First-principles data

We ran HISS on the (100) surface of HfV2P in Cmcm (6.7 Å film) and found that its calculated E_gap is 0.0 eV.
When BeHg3S2Te2 in Cm is calculated with optB86b-vdW, the calculated E_gap is 0.0 eV.
When the (010) surface of In4GaP4Sb in Imm2 (8.4 Å film) is calculated with PBEsol, the calculated E_gap is 0.5 eV.
When Cu2Mg3PdY3 in P-62m is calculated with v2-sregTM, the calculated E_gap is 0.0 eV.
When LiO3Sb(11-20) surface in R-3c (slab thickness = 10.4 Å) is calculated with MGGAC, the calculated E_gap is 2.1 eV.
When Ba2CaPbSSe3 in P1 is calculated with SCAN0, the calculated E_gap is 3.7 eV.
When GeIn2S(110) surface in I-42d (slab thickness = 4.2 Å) is calculated with HSE06, the calculated E_gap is 1.9 eV.
When OSiY(11-20) surface in R-3m (slab thickness = 5.6 Å) is calculated with HISS, the calculated E_gap is 0.2 eV.
When the (111) surface of WIr3 in Pm-3m (6.7 Å film) is calculated with r²SCAN, the calculated E_gap is 0.0 eV.
Experimentally, bulk NbRu3 (phase not stated) has a band gap of 0 eV (a metal, no gap). We ran PBEsol on NbRu3(100) surface in I4/mmm (slab thickness = 7.7 Å) and found that its calculated E_gap is 0.0 eV.
When the (110) surface of Mg2Zn3Ga4 in Fmmm (8.8 Å film) is calculated with HISS, the calculated E_gap is 0.0 eV.
We ran HSE06 on the (11-20) surface of Sc4C2SSe in P-6m2 (3.4 Å film) and found that its calculated E_gap is 2.2 eV.